{"formula": "supported Mn_4 cluster on bare TaC(100)", "case": "lowest heaped or upright form", "xc": "r2SCAN+rVV10", "smallest Mn-Mn separation within the cluster [Å]": 2.49, "shortest adsorbate–C(surface) distance [Å]": 1.91, "net Bader charge of the cluster [e]": 0.55, "net Hirshfeld spin moment of the cluster [μB]": 1.4, "cluster adhesion energy referenced to the unrelaxed gas-phase cluster in its supported shape (positive means bound) [eV]": 6.59}
{"formula": "Mn_3 on fully CH3-terminated Si(111) (one CH3 on each top Si atom)", "case": "lowest flat-lying form", "xc": "r2SCAN+rVV10", "remark": "may include a change of the surface itself", "smallest Mn-Mn separation within the cluster [Å]": 2.77, "shortest adsorbate–H(surface) distance [Å]": 2.82, "net Bader charge of the cluster [e]": 0.11, "net Hirshfeld spin moment of the cluster [μB]": 14.7, "cluster adhesion energy referenced to the unrelaxed gas-phase cluster in its supported shape (positive means bound) [eV]": 0.47}